DFT-PBEsol predicts that orthorhombic TiVN₂ [Pmm2] ((010) in-plane biaxial strain of -1%) has a computed energy gap of 0.00 eV.
WC gives rhombohedral IrPt [R3̄m] ((101̄0) in-plane biaxial strain of -1.5%) a computed energy gap of 0.00 eV.